{"formula": "trigonal HfSSe", "sg": "P-3m1, trigonal", "xc": "B3LYP", "computed band gap [eV]": 1.24}
{"formula": "orthorhombic MnFePd3Pt3", "sg": "Amm2, orthorhombic", "case": "using the MnFePd3Ni3 cell parameters", "xc": "DFT-PBEsol", "mean distance to the nearest neighbour [Å]": 2.592, "mean distance from the Pt site to its 12 nearest neighbours [Å]": 2.608}
{"formula": "monoclinic ZnIn2Se2Te2", "sg": "C2, monoclinic", "xc": "SevenNet-l3i5 (machine-learned potential)", "bulk modulus [GPa]": 26}
{"formula": "W2MoS5Se", "case": "free-standing 2D crystal, uniaxial strain of -1% parallel to the shortest primitive vector", "xc": "DFT-PBEsol", "remark": "doubtful", "ionization energy [eV]": 5.80}